Crystal & Space group & System & Method & Result \\
\hline
tetragonal CdZn$_{3}$Si$_{4}$As$_{8}$ & P$\bar{4}$, No. 81 & - & hybrid DFT (HSE06) & V/N 22 A^3/atom \\
V4As3 & Cmcm & no spin & DFT (r2SCAN) & density 6.94 g/cc; cohesive energy (E$_{coh}$) 4.45 eV per atom; total DOS at the Fermi energy 0.761 per eV per atom \\
rhombohedral Y$_{2}$Mg$_{2}$O$_{5}$ & R$\bar{3}$m, No. 166 & - & DFT (r2SCAN) & net spin moment 0.0 μB/atom \\
trigonal ScAlZrSe$_{5}$ & P3m1, No. 156 & - & r²SCAN+rVV10 & V/N 25 A^3/atom \\
tetragonal Ca$_{2}$La$_{4}$Ni$_{3}$N$_{6}$ & I4/mmm, No. 139 & - & DFT (r2SCAN) & net spin moment 0.0 μB/atom \\
orthorhombic Mn$_{2}$C & Pnnm, No. 58 & (120) facet & DFT (r2SCAN) & work function φ 4.2 eV \\
NaBaGeTaO6 & F-43m & - & a learned potential, on a structure that the potential relaxed and DFT didn't & mean atomic volume of the structure optimised with a machine-learned potential and not with DFT 11.76 A^3/atom; MLIP formation energy (MLIP-relaxed structure, no DFT relaxation) -2.714 eV per atom; MLIP energy above competing phases (MLIP-relaxed structure, no DFT relaxation) 68 meV per atom \\
orthorhombic Ca$_{4}$Fe$_{5}$VO$_{14}$ & Pma2, No. 28 & - & DFT (r2SCAN) & density 3.57 g/cc; E$_{hull}$ (compound itself excluded from the hull) 76 meV per atom; cohesive energy (E$_{coh}$) 5.52 eV per atom \\
Th3Sb3As & R3c & - & r²SCAN+rVV10 & calculated energy band gap 0.2 eV \\
CuPtMo2S6 & P-3m1 & - & r²SCAN+rVV10 & V/N 17 A^3/atom \\
orthorhombic Sr$_{2}$Y$_{2}$O$_{5}$ & Pbam, No. 55 & - & DFT (r2SCAN) & calculated energy band gap 3.7 eV \\
monoclinic ZrTiO$_{3}$ & P2$_{1}$, No. 4 & - & r²SCAN+U & density 5.69 g/cc; E$_{hull}$ (compound itself excluded from the hull) 63 meV per atom \\
tetragonal Nb$_{15}$Al$_{3}$Sn$_{2}$ & P$\bar{4}$m2, No. 115 & - & DFT (r2SCAN) & net spin moment 0.0 μB/atom \\
Bi2GaSnTe6 & P-1 & - & r²SCAN+rVV10 & net spin moment 0.0 μB/atom \\
tetragonal BaMgSbBr & P4/nmm, No. 129 & (001) facet & DFT (r2SCAN) & surface energy γ 0.3 J/m^2 \\
tetragonal CdFe$_{2}$Te$_{4}$ & I$\bar{4}$, No. 82 & - & hybrid DFT (HSE06) & formation energy -0.2 eV per atom \\
tetragonal TaFe$_{2}$Rh & P4/mmm, No. 123 & - & DFT (r2SCAN) & formation energy -0.2 eV per atom \\
orthorhombic Co$_{2}$TiSi & Pnma, No. 62 & (120) facet & DFT (r2SCAN) & work function φ 4.3 eV \\
Sb2SiSe5 & P21/c & - & r²SCAN+rVV10 & formation energy -0.4 eV per atom \\
La3Zr5Ta2 & P4/mmm & - & DFT (r2SCAN) & formation energy 0.2 eV per atom \\
Pb2MgIrO6 & C2/m & - & DFT (r2SCAN) & bulk elastic modulus 138 GPa \\
triclinic Sb$_{5}$B$_{24}$O$_{2}$N$_{22}$Br$_{6}$F & P1, No. 1 & - & rev-vdW-DF2 & density 3.27 g/cc; E$_{hull}$ (compound itself excluded from the hull) 28 meV per atom \\
WO3(N2O4) & Imm2 & - & r²SCAN+rVV10 & V/N 14 A^3/atom \\
orthorhombic Ag$_{5}$S$_{3}$ & Amm2, No. 38 & - & r²SCAN+rVV10 & formation energy -0.1 eV per atom \\